Calculated properties

1. hexagonal BeCe$_{2}$As$_{2}$Te in P$\bar{6}$m2, hexagonal: RPBE+D3 (remark: doubtful) average DOS within approximately ±0.2 eV of the Fermi level 2.007 states/eV per atom, spin polarization near E$_{F}$ 99.07 %
2. trigonal TaNbC in P3m1, trigonal, P3m1 atomic arrangement with 10% mixed pairs: PBE average DOS within approximately ±0.4 eV of the Fermi level 0.388 states/eV per atom, energy relative to the P3m1 ordering with 40% unlike pairs 2.193 meV atom⁻¹
3. rhombohedral Y$_{2}$Se$_{3}$ in R$\bar{3}$m, rhombohedral: LDA V/N 26.5 Å³ per atom
4. LaAgVO4 in P4/nmm: r²SCAN magnetic moment 0.00 μB per atom